Simulation summary

crystal & system & theory & remark & core-level Hf 4f7/2 binding energy (from the vacuum level of the adsorbate-free surface, calibrated to one measured line) [eV] \\
\hline
monoclinic HfO$_{2}$(001) hydroxylated to 7.6 bridged OH groups/nm² & surface Hf atom (bonded to 6 O, and to O of the adsorbate; 1.1 Å below the adsorbate-free surface's top heavy atom) beside intact adsorbed EtOH, adsorbed at an areal density of 0.95/nm² & PBEsol ΔSCF on r²SCAN+rVV10 geometries & its lab check passed, but had no case like this; its calibration, in a metal, may not carry over; less sure for a transition metal in a compound & 21.06 \\